Q: What does r2SCAN meta-GGA give for cubic perovskite SrFeO3 (Pm-3m) ((001)-plane biaxial strain: +2%)?
A: The mass per unit volume is 5.503 g/cm^3, the mean nearest-neighbour distance is 2.081 Å, the shortest Sr–neighbor distance in the first coordination shell is 2.719 Å, the longest Sr–X distance (X = first-shell neighbor) is 2.765 Å and the strain along the (001) plane normal is -1.473 %.
As measured, unstrained SrFeO3 (perovskite, Pm-3m) has a density of 5.488 g/cm³ (from unit-cell volume).

Q: What does SevenNet-0 (machine-learned potential) give for BaRh3Sn2 (P6/mmm) (remark: without LO-TO splitting)?
A: The highest Γ-point phonon frequency is 199 cm-1.

Q: What does DFT (PBEsol) give for beta-BBO (BaB2O4) (+1% uniaxial deformation along [0001])?
A: The total (electronic + ionic) dielectric constant is 8.3.
Experiment gives unstrained BaB2O4 (β, R3c) a static permittivity of 8.1 (single crystal, along c, unclamped (constant stress)).

Q: What does EAM (force field) give for WPd7 (Fm-3m)?
A: The polycrystalline shear modulus in the Voigt-Reuss-Hill approximation is 39.80 GPa, the Young's modulus E in the Hill approximation is 110.7 GPa, the elastic tensor component C11 is 192.8 GPa, the elastic tensor component C12 is 154.8 GPa, the elastic tensor component C44 is 64.94 GPa and the Poisson's ratio νH in the Hill approximation is 0.390.